According to r2SCAN, Mg₂Sn₂PAs₃ (space group Pm, No. 6) has an energy relative to the C2 order of 35.28 meV/atom. According to PBEsol, SrAu₂GeS₂Se₂ (space group P2₁2₁2, No. 18) (P21212-ordered, unlike-pair fraction 54%) (remark: doubtful: the cells may differ in a second way, such as a distortion that only some of them made, so their differences needn't come from the stated change) has an energy relative to the C2 order of -2.926 meV/atom. At the SevenNet-l3i5 (machine-learned potential) level, Hg₂Sn₂AsSb₃ (space group Fmm2, No. 42) shows an energy relative to the C2 order of 0.042 meV/atom. According to r2SCAN, Y₃LuS₄Te₂ (space group P1, No. 1) (Cm atomic arrangement) has an energy relative to the C2 order of 0.234 meV/atom. According to B3LYP, SrMoWS6 (space group C2/c) (remark: doubtful: it includes the strain energy of another functional's geometry) has an energy relative to the C2 order of -0.059 meV/atom. At the r2SCAN level, Cu₂ZnSnSe₂Te₂ (space group P1, No. 1) (P1-ordered, unlike-pair fraction 50%) (remark: doubtful: it includes the strain energy of another functional's geometry) shows an energy relative to the C2 order of 59.15 meV/atom. According to HSE06, MgCdZnSe2S (space group P1) (P1 order with 50% unlike pairs) has an energy relative to the C2 order of -0.082 meV/atom. At the PET-OMat-S (machine-learned potential) level, CuP₂MoSe₆ (space group C2/m, No. 12) (remark: doubtful: it includes the strain energy of another functional's geometry) shows an energy relative to the C2 order of -0.803 meV/atom.